| Formula | Space group | Method | Result |
|---|---|---|---|
| YV6Sn6 | P6/mmm | DFT (r2SCAN) | cell volume per atom 18.4 Å³/atom |
| C13H9CoN5O5 | C2/c | r²SCAN+rVV10 | electron band mass 13.00 m₀ |
| trigonal Ce₂AmBi₃ | No. 164 | r²SCAN+rVV10 | Fermi-level DOS projected onto Ce 5d orbitals (per eV per Ce atom) 0.17; Fermi-level DOS projected onto Ce 4f orbitals (per eV per Ce atom) 2.41; Fermi-level DOS projected onto Am 6d orbitals (per eV per Am atom) 0.16; Fermi-level DOS projected onto Am 5f orbitals (per eV per Am atom) 1.46; Fermi-level DOS projected onto Bi 6s orbitals (per eV per Bi atom) 0.004; Fermi-level DOS projected onto Bi 6p orbitals (per eV per Bi atom) 0.26 |
| monoclinic Sr₃Zn₂In₂ | No. 12 | DFT (r2SCAN) | R(450 nm) 48 %; R(550 nm) 56 %; R(633 nm) 65 %; R(650 nm) 66 % |
| K3NaTc2O8 | C2/m | DFT (r2SCAN) | electron effective mass for density of states calculations 6.1 m₀; effective density of states for electrons at T = 300 K 3.8e+20 per cm³; splitting between the lowest CB and the next like-spin CB 0.03 eV; hole mass 5.4 m₀; density of states effective mass of holes 4.4 m₀; effective density of states at the valence band edge at 300 K 2.3e+20 per cm³ |
| monoclinic Np(PO₄)F | No. 12 | hybrid DFT (HSE06) | theoretical min. direct gap 3.73 eV |
| tetragonal MnPd₆As | No. 123 | DFT (r2SCAN) | compression modulus 167 GPa |
| Rb2CrF8 | C2/m | hybrid DFT (HSE06) | theoretical band gap Eg 2.24 eV |
| orthorhombic NpPuTe₆ | No. 38 | r²SCAN+rVV10 | magnetic moment on the neptunium atom 3.80 μ_B; magnetic moment on the plutonium atom 4.94 μ_B |
| rhombohedral ScPd₃Ga₃ | No. 148 | DFT (r2SCAN) | interband contribution to ε2 at 3 eV 15; interband contribution to ε2 at 5 eV 7.2 |
| orthorhombic BaSr₇Cu₂Co₆O₂₄ | No. 38 | r²SCAN+U | cell volume per atom 11.4 Å³/atom |
| YFe5Ga7 | Imm2 | DFT (r2SCAN) | magnetic moment per atom 0.89 μB/atom |